| compound | space group | system | lab value | functional | remark | result |
|---|---|---|---|---|---|---|
| wurtzite ZnO | P63mc | - | band gap 3.3 eV (hexagonal) | PBEsol | - | calculated VBM–CBM gap 0.70 eV |
| ordered CsCuClI0.5Br0.5 | Amm2, orthorhombic | - | - | MACE-MPA-0 (machine-learned potential) | - | bulk modulus 15 GPa |
| HfZr2N3 | P-6m2, hexagonal | - | - | PBEsol | - | wavenumber of the lowest-lying optical phonon at the Brillouin zone centre (negative if imaginary) 71.65 cm^-1; ρ_ab (phonon-limited, 300 K) 30.71 micro-ohm cm; phonon-limited electrical resistivity ρ_c at 300 K 7.917 micro-ohm cm; electron-phonon coupling parameter 0.351; electron MFP at 300 K 9.270 nm |
| Mg2Cd3Te5 | I-4m2 | - | - | r²SCAN | without LO-TO splitting | top zone-centre optical mode 278 cm^-1 |
| LiHg2AlSe4 | I-4 | +1% biaxial strain in the (110) plane | - | r²SCAN | doubtful | static relative permittivity 14.5 |
| FePdP | P4/nmm, tetragonal | - | - | rev-vdW-DF2 | - | magnetic moment 0.15 Bohr magnetons per atom |
| ScBr2I | Cmcm, orthorhombic | - | - | PBEsol | - | V/N 31.9 Å^3/atom |
| CsSnCO3F | P-6m2, hexagonal | - | - | DD-r²SCANH | - | calculated VBM–CBM gap 4.79 eV |
| V3Ni2 | I4/mmm | +2% uniaxial strain along [001], other dimensions held | - | BLYP | - | electronic density of states near the Fermi level (within about 0.2 eV) 1.027 states/eV per atom; E(ε) − E(0) 4.662 meV per atom; uniaxial stress σ (positive in tension) 5.904 GPa |
| Y2SiBr2 | R-3m, rhombohedral | - | - | HSE06+D3(BJ) | - | formation energy -1.73 eV atom⁻¹ |
| ordered BeCdSe0.5Te1.5 | Amm2, orthorhombic | - | - | PBEsol | - | formation energy -0.37 eV atom⁻¹ |
| YMg2SbO6 | R3, rhombohedral | - | - | SevenNet-0 (machine-learned potential) | - | V/N 12.1 Å^3/atom |
| Zr4N | Pm-3m, cubic | - | - | HSE06 | - | calculated VBM–CBM gap 0.00 eV |
| LaNiAs | I41md, tetragonal | - | - | MACE-MPA-0 (machine-learned potential) | - | formation energy -1.07 eV atom⁻¹ |
| MgB2GeO6 | R-3, rhombohedral | biaxially strained by +1.5% in the (11-20) plane | - | HSE06+BSE | - | binding energy E_b of the lowest-energy direct exciton 0.797 eV; E_opt (first bright exciton) 5.732 eV; RI at 589 nm (incl. excitons) 1.841 |
| AuPt | P-6m2, hexagonal | - | - | r²SCAN | - | V/N 20.2 Å^3/atom |
| rhombohedral nickel carbide | - | uniaxially strained by +1% along [11-20] | unstrained Ni3C (trigonal, R-3c): a = 4.583, c = 12.99 Å, density 7.957 g/cm³ | r²SCAN | - | unit-cell parameter a 4.547 angstrom; unit-cell parameter c 12.78 angstrom; density 8.129 g/cm3; mean NN distance 1.866 angstrom; shortest Ni nearest-neighbour distance 1.866 angstrom; longest Ni–X distance (X = first-shell neighbor) 1.872 angstrom |
| Ti2CuPd5 | I4/mmm, tetragonal | - | - | EAM (force field) | without LO-TO splitting | top zone-centre optical mode 265 cm^-1 |
| Hf3C2F | P-3m1 | - | - | SevenNet-0 (machine-learned potential) | - | Hill shear modulus 90.23 GPa; polycrystalline Young's modulus (Hill) 237.9 GPa; elastic constant C11 324.4 GPa; elastic constant C12 151.2 GPa; elastic constant C13 159.3 GPa; elastic constant C33 378.6 GPa |
| AlBN2 | R3m, rhombohedral | uniaxially strained by -1.5% along [0001] | - | HSE06 | - | calculated direct band gap 5.277 eV |
| CsLiZnF6 | P312, trigonal | - | - | HSE06 | - | calculated VBM–CBM gap 0.00 eV |
| MgHfPd | P4/nmm | - | - | r²SCAN | - | formation energy -0.54 eV atom⁻¹ |
| WAg2Cu | P4/mmm, tetragonal | - | - | WC | - | calculated VBM–CBM gap 0.00 eV |
| Cd2HgSeTe2 | Cm, monoclinic | - | - | HSE06 | - | formation energy -0.53 eV atom⁻¹ |